First-principles data

We ran r2SCAN meta-GGA on Nd3Sb5O12 (I-43m, cubic) and found that its incompressibility is 64 GPa.

We ran r2SCAN+rVV10 on KZnInCl4 (P2_1/m, monoclinic) and found that its incompressibility is 17 GPa.